Calculated properties

compound, space group, case, theory, remark, ΔE_sub [eV]
tetragonal Zn3P2, -, "molybdenum incorporated on the zinc sublattice (site 3 of 3), substituted fraction x = 1/24", r2SCAN meta-GGA, -, 2.11
GeSe2, "C2/m, #12", "tellurium incorporated on the selenium sublattice, substituted fraction x = 1/24", DFT-LDA, doubtful: it includes the strain energy of another functional's geometry, 0.42
ordered Hf0.125Ti0.875N, "C2/m, #12", "molybdenum incorporated on the titanium sublattice (site 4 of 4), substituted fraction x = 1/21", r2SCAN+SOC, doubtful: it includes the strain energy of another functional's geometry, 3.16
ScNi2Ag, "P4/mmm, #123", "titanium incorporated on the scandium sublattice, substituted fraction x = 1/8", SOGGA, doubtful: it includes the strain energy of another functional's geometry, 0.79
Ta2MoAlN2, "P4/nmm, #129", "zinc incorporated on the aluminum sublattice, substituted fraction x = 1/8", r2SCAN+rVV10, doubtful: it includes the strain energy of another functional's geometry, 0.19
skippenite (Bi2Se2Te), R-3m, "Ta substituting for Bi, 1 in 14", rVV10, -, 0.76
InGa2As2Sb, "I-4m2, #119", "beryllium incorporated on the gallium sublattice, substituted fraction x = 1/10", DFT (PBEsol), doubtful, 0.61
Hf2CSe, "R3m, #160", "zirconium incorporated on the hafnium sublattice (site 1 of 2), substituted fraction x = 1/14", r2SCAN meta-GGA, -, -0.22
MoSSe, -, "chlorine incorporated on the sulfur sublattice in a sheet, substituted fraction x = 1/12", DFT-LDA, doubtful: it includes the strain energy of another functional's geometry, 1.10
Ca4PdN2, "Cmcm, #63", "lanthanum incorporated on the calcium sublattice (4-fold site), substituted fraction x = 1/16", mBEEF, doubtful: it includes the strain energy of another functional's geometry, -1.13
CrB-type ScSi, -, "hafnium incorporated on the scandium sublattice, substituted fraction x = 1/14", DFT (PBEsol), -, 0.08
CoPt3, I4/mmm, "Fe substituting for Co, 1 in 8", HSE06 hybrid DFT, doubtful, -0.36